Calculated properties

[PET-OMat-S (machine-learned potential)] intermetallic MnFe2Ni in P4/mmm: modulus of rigidity (Hill average) = 85.37 GPa, isotropic Young's modulus in the Voigt–Reuss–Hill (VRH) scheme = 212.6 GPa, single-crystal elastic constant C11 = 295.1 GPa, single-crystal elastic constant C12 = 4.60 GPa, single-crystal elastic constant C13 = 114.3 GPa, single-crystal elastic constant C33 = 195.7 GPa
[DFT-PBEsol] Mo2GaC MAX phase in P63/mmc, N-for-C substitution, 12.5% N doping: density of states within about 0.4 eV of the Fermi energy = 0.583 states/eV per atom
[DFT-HSE06] Sr2HfZrO6 in I4/m, (100) surface, 11.5 Å film: E_vac − E_CBM = 1.63 eV
[DFT-PBEsol] InGaAl2Sb3As in Pm: formation energy per atom = -0.13 eV/atom